DFT results

ScPt2Sn (Cmcm, No. 63) was studied in HSE03 (remark: doubtful), where its density of states within about 0.2 eV of the Fermi level equals 0.273 states/eV per atom.
TiIr2Al5 (I4/mmm, No. 139) was studied in r2SCAN, where its density of states within about 0.2 eV of the Fermi level equals 0.390 states/eV per atom, its shear modulus (Hill average) equals 98.85 GPa, its Young's modulus (Hill average) equals 243.5 GPa, its elastic constant C11 equals 280.2 GPa, its elastic constant C12 equals 104.7 GPa and its elastic constant C13 equals 94.33 GPa.
Cd3SeTe2 (Immm, No. 71) was studied in TASK, where its density of states within about 0.2 eV of the Fermi level equals 0.139 states/eV per atom.
PdAuIn (I4mm) was studied in PBEsol, where its density of states within about 0.2 eV of the Fermi level equals 0.354 states/eV per atom and its mean Fermi velocity equals 10.45 10⁵ m/s.
Within PBEsol, ordered PtSi0.25Ge0.75 (R3m, No. 160) (at the lattice parameters of Sn4SiGe3) (remark: doubtful: a control may not isolate what it is meant to, or may not be quite as described) is found to have a density of states within about 0.2 eV of the Fermi level of 0.303 states/eV per atom.
Within r2SCAN, Mn2Ir4TlAl (P4/mmm, No. 123) (remark: not the ground state) is found to have a density of states within about 0.2 eV of the Fermi level of 0.615 states/eV per atom, a spin polarisation near the Fermi level of 49.48 %, a shear modulus (Hill average) of 56.78 GPa, a Young's modulus (Hill average) of 155.9 GPa, an elastic constant C11 of 302.1 GPa and an elastic constant C12 of 103.1 GPa.
Ir3Se2Te4 (C2/m, No. 12) was studied in v2-sregTM, where its density of states within about 0.2 eV of the Fermi level equals 0.183 states/eV per atom.
Within r2SCAN, Y4AuZn (P4/mmm) is found to have a density of states within about 0.2 eV of the Fermi level of 1.281 states/eV per atom.
Ti2CoAl2 (R3m) was studied in LDA, where its density of states within about 0.2 eV of the Fermi level equals 0.993 states/eV per atom, its spin polarisation near the Fermi level equals -3.37 % and its largest spin moment on one atom equals 0.153 μB.
Within PBEsol, YPt3B2 (P6/mmm) (on the lattice of YRu3B2) is found to have a density of states within about 0.2 eV of the Fermi level of 0.596 states/eV per atom.
ZrNbSi (P-62m, No. 189) was studied in PBEsol, where its density of states within about 0.2 eV of the Fermi level equals 1.003 states/eV per atom.
Within r2SCAN, La2CuSn6 (Amm2) is found to have a density of states within about 0.2 eV of the Fermi level of 0.251 states/eV per atom.